Simulation summary

Cu (copper) in Fm-3m, B_i–F_Cu defect pair, 108-site supercell, 3.49 Å apart, sharing no host neighbours, B beside 6 Cu by DFT (r2SCAN) => V_rel(pair) − ΣV_rel(isolated defects) 0.4 Å3, greatest distance moved by a host atom 0.17 Å, B Bader charge -0.26 e, minimum B-Cu distance 1.93 Å, F Bader charge -0.75 e, minimum F-Cu distance 2.21 Å
Al (aluminum) in Fm-3m, interstitial H paired with interstitial N, 108-site supercell, 2.70 Å apart, sharing 1 host neighbour, H beside 4 Al, N beside 4 Al by DFT (r2SCAN) => V_rel(pair) − ΣV_rel(isolated defects) 0.0 Å3, greatest distance moved by a host atom 0.23 Å, H Bader charge -1.13 e, minimum H-Al distance 1.83 Å, N Bader charge -2.46 e, minimum N-Al distance 1.85 Å